Simulation summary

| crystal | symmetry | case | method | result |
|---|---|---|---|---|
| PuNi2K2S4 | C2/m | - | r2SCAN | zz component of the K electric-field-gradient tensor in its principal axis system -1.20 ×10²¹ V/m²; potassium electric field gradient (EFG) asymmetry parameter 0.28; K NQCC (absolute value) 1.75 MHz; K NQR frequency ν_NQR (highest line) 0.885 MHz; zz component of the Ni electric-field-gradient tensor in its principal axis system 4.34 ×10²¹ V/m²; nickel electric field gradient (EFG) asymmetry parameter 0.14 |
| MnCu6Ga2 | C2/m | - | r2SCAN | average Mn Bader charge 0.67 e; average Cu Bader charge -0.17 e; average Ga Bader charge 0.18 e |
| TlCs2Sb | Imm2 | - | HSE06 | calculated energy band gap 0.43 eV |
| LiP | P212121 | - | r2SCAN | effective mass of holes in the b direction 0.37 m0; m_h* along c 0.73 m0; a-axis hole effective mass 0.86 m0 |
| SrZn2P2 | P-3m1 | - | r2SCAN | hole effective mass in the ab plane 0.30 m0; m_h* along c 0.72 m0 |
| SrPt2SnSb | P21/m | - | r2SCAN | imaginary part of the dielectric constant due to interband transitions at 0.5 eV 38; imaginary part of the dielectric constant due to interband transitions at 0.75 eV 44; imaginary part of the dielectric constant due to interband transitions at 1 eV 42; imaginary part of the dielectric constant due to interband transitions at 1.25 eV 27; imaginary part of the dielectric constant due to interband transitions at 1.5 eV 23; imaginary part of the dielectric constant due to interband transitions at 2 eV 14 |
| OsHgBr6 | C2/c | Os-189 Moessbauer spectrometry | r2SCAN+rVV10 | Os isomer shift relative to a ¹⁸⁹Ir source 0.94 mm/s |
| Y2Cu3Zn4 | Fmmm | - | r2SCAN | density of states at the Fermi level 0.35 per eV per atom |
| UBiK2O6 | P4/m | - | r2SCAN shifted to the HSE06 gap | refractive index in the long-wavelength limit 2.19; ε_inf 4.78; index of refraction n for 589 nm light 2.35; long-wavelength refractive-index anisotropy 0.003; optical anisotropy Δn (589 nm) 0.034; energy at which direct absorption first reaches 1 per micrometre 2.15 eV |
| N3H12Al2P3O12 | C2/c | - | r2SCAN | minimum nitrogen–hydrogen bond distance d_min 1.02 Å; minimum phosphorus–oxygen bond distance d_min 1.52 Å; minimum aluminum–oxygen bond distance d_min 1.78 Å |
| Pa2MnCdO8 | C2 | - | r2SCAN | magnitude of the Mn spin magnetic moment with spin-orbit coupling 2.48 Bohr magnetons |
| Pb5K2Cl12 | C2/m | - | r2SCAN+rVV10 | mean Bader atomic volume of potassium 20.2 Å3; mean Bader atomic volume of lead 26.3 Å3; mean Bader atomic volume of chlorine 31.6 Å3 |